DFT results

When an O atom (neighbours Ga at 1.83 Å (which has 4 O), Zn at 2.07 Å (4 O), In at 2.18 Å (5 O); H at 2.06 Å; 2.06 Å from the defect) at interstitial H (charge 0; as H on metal; nearest metals Zn at 2.0 Å, Ga at 2.5 Å, Zn at 2.6 Å, Ga at 2.8 Å and Ga at 3.2 Å) in amorphous InGaZnO4 is calculated with HSE06 on r2SCAN geometries (remark: a learned potential made the glass; the structure isn't a minimum in HSE06; this form is never the stable one in HSE06), the net s spin on the atom (in its PAW sphere) is 0.011 electrons and the net p spin on the atom (in its PAW sphere) is 0.117 electrons.